GaAlAgPd6 (space group Fmm2, No. 42)
functional: vdW-DF-cx
remark: doubtful: it includes the strain energy of another functional's geometry
mixing energy relative to Pd6AgAl2 and Pd6AgGa2 in the Fmmm structure: 0.135 meV/atom